Simulation summary

| compound | symmetry | theory | remark | theoretical direct band gap [eV] |
|---|---|---|---|---|
| LiSr2NTe | P4/mmm | PBEsol | doubtful: the gap is so narrow that the bands may be crossed or inverted | 0.034 |
| InBF4 | I-42m | DD-RSH-CAM | - | 7.751 |